Calculated properties

IrRhPt$_{10}$ (I4/mmm), biaxially strained by +3% in the (001) plane, cell otherwise fixed
functional: HSE06 hybrid DFT
density of states within about 0.4 eV of the Fermi energy: 1.171 states/eV per atom
E$_{strain}$: 45.36 meV per atom
mean in-plane stress (negative in compression): 14.86 GPa

Rb2KPdCl4F2 (C2/m)
functional: vdW-DF3-opt1
density of states within about 0.4 eV of the Fermi energy: 0.328 states/eV per atom